DFT results

- C₃₀H₂₂Cl₄CuN₈O₄ (P-1): r2SCAN+rVV10 electron occupation of the 3d subshell per copper atom 9.3, band center ε_3d − E_VBM of occupied Cu states -2.26 eV, electron occupation of the 2p subshell per carbon atom 2.6, band center ε_2p − E_VBM of occupied C states -5.54 eV, electron occupation of the 2p subshell per oxygen atom 4.6, band center ε_2p − E_VBM of occupied O states -4.16 eV
- CuPt₄Mn₃ (Pmmm): r²SCAN electron occupation of the 3d subshell per manganese atom 5.5, band center ε_3d − E_F of occupied Mn states -3.16 eV, electron occupation of the 5d subshell per platinum atom 9.1, band center ε_5d − E_F of occupied Pt states -3.42 eV, electron occupation of the 3d subshell per copper atom 9.7, band center ε_3d − E_F of occupied Cu states -2.51 eV
- YMn3Ni2 (Cmmm): r²SCAN electron occupation of the 4d subshell per yttrium atom 2.3, band center ε_4d − E_F of occupied Y states -2.26 eV, electron occupation of the 3d subshell per manganese atom 5.6, band center ε_3d − E_F of occupied Mn states -3.19 eV, electron occupation of the 3d subshell per nickel atom 8.9, band center ε_3d − E_F of occupied Ni states -2.03 eV
- Zn₂BiTlCl₈ (R-3): r2SCAN+rVV10 electron occupation of the 6s subshell per thallium atom 2.0, band center ε_6s − E_VBM of occupied Tl states -3.02 eV, electron occupation of the 6p subshell per thallium atom 0.6, electron occupation of the 6s subshell per bismuth atom 2.0, band center ε_6s − E_VBM of occupied Bi states -9.22 eV, electron occupation of the 6p subshell per bismuth atom 1.8
- ErYO₄H₂ (Pm): r²SCAN electron occupation of the 5d subshell per erbium atom 1.2, band center ε_5d − E_VBM of occupied Er states -2.34 eV, electron occupation of the 4d subshell per yttrium atom 1.2, band center ε_4d − E_VBM of occupied Y states -2.30 eV, electron occupation of the 2p subshell per oxygen atom 5.0, band center ε_2p − E_VBM of occupied O states -2.12 eV
- PaAu₂K₂Te₄ (C2/m): r2SCAN+rVV10 electron occupation of the 3p subshell per potassium atom 6.0, band center ε_3p − E_VBM of occupied K states -14.59 eV, electron occupation of the 5d subshell per gold atom 9.7, band center ε_5d − E_VBM of occupied Au states -4.54 eV, electron occupation of the 6d subshell per protactinium atom 2.7, electron occupation of the 5f subshell per protactinium atom 1.9
- GaNi₆Ca₃B₂ (R-3m): r²SCAN electron occupation of the 3d subshell per nickel atom 8.9, band center ε_3d − E_F of occupied Ni states -2.19 eV, electron occupation of the 4s subshell per gallium atom 1.4, band center ε_4s − E_F of occupied Ga states -6.81 eV, electron occupation of the 4p subshell per gallium atom 3.1, band center ε_4p − E_F of occupied Ga states -2.45 eV
- Cu₂Bi₂LaO₄Te₂ (I4/mmm): r2SCAN+rVV10 electron occupation of the 5s subshell per tellurium atom 1.8, band center ε_5s − E_F of occupied Te states -11.54 eV, electron occupation of the 5p subshell per tellurium atom 4.7, band center ε_5p − E_F of occupied Te states -3.01 eV
- Zr3RuIr2Ga3 (P-62m): r²SCAN electron occupation of the 4s subshell per gallium atom 1.1, band center ε_4s − E_F of occupied Ga states -6.97 eV, electron occupation of the 4p subshell per gallium atom 2.3, band center ε_4p − E_F of occupied Ga states -3.00 eV
- GaIr₅Sc₄ (P4/mmm): r²SCAN electron occupation of the 3d subshell per scandium atom 1.9, band center ε_3d − E_F of occupied Sc states -3.16 eV, electron occupation of the 5d subshell per iridium atom 8.1, band center ε_5d − E_F of occupied Ir states -3.27 eV, electron occupation of the 4s subshell per gallium atom 1.1, band center ε_4s − E_F of occupied Ga states -8.25 eV
- In₉Au₄Y₁₁ (Cmmm): r²SCAN electron occupation of the 5p subshell per indium atom 2.3, band center ε_5p − E_F of occupied In states -2.28 eV
- Pb₄CmF₁₁ (R3m): r²SCAN per-atom curium 5f orbital population (occupied states) 7.1, center of gravity of occupied Cm 5f states relative to the valence band edge E_v -0.47 eV, electron occupation of the 2p subshell per fluorine atom 5.6, band center ε_2p − E_VBM of occupied F states -2.86 eV
- SnLa₂K₂S₆ (C2/m): r2SCAN+rVV10 electron occupation of the 3p subshell per potassium atom 6.0, band center ε_3p − E_VBM of occupied K states -12.59 eV, electron occupation of the 5d subshell per lanthanum atom 1.7, electron occupation of the 4f subshell per lanthanum atom 0.2, band center ε_4f − E_VBM of occupied La states -0.62 eV, electron occupation of the 5s subshell per tin atom 1.2
- HfZr2Pd (P4/mmm): r²SCAN electron occupation of the 5d subshell per hafnium atom 3.1, band center ε_5d − E_F of occupied Hf states -1.31 eV, electron occupation of the 4d subshell per zirconium atom 3.0, band center ε_4d − E_F of occupied Zr states -1.71 eV, electron occupation of the 4d subshell per palladium atom 9.2, band center ε_4d − E_F of occupied Pd states -3.74 eV
- Ac₃CeCs₃Se₈ (R-3m): r2SCAN+rVV10 electron occupation of the 5f subshell per actinium atom 0.4, band center ε_5f − E_VBM of occupied Ac states -1.80 eV, electron occupation of the 4p subshell per selenium atom 4.7, band center ε_4p − E_VBM of occupied Se states -0.95 eV
- MnMgAc₂O₆ (Fm-3m): r2SCAN+U electron occupation of the 2p subshell per oxygen atom 4.9, band center ε_2p − E_VBM of occupied O states -1.92 eV